Simulation summary

Within r²SCAN, Li6Nb4Mn5H30 [Imm2] (remark: the magnetic order is undecided) is found to have a magnetic moment per atom of 0.02 μB per atom.

LaMoGa [Pmma] was studied in r²SCAN (remark: the magnetic order is undecided), where its magnetic moment per atom equals 0.03 μB per atom.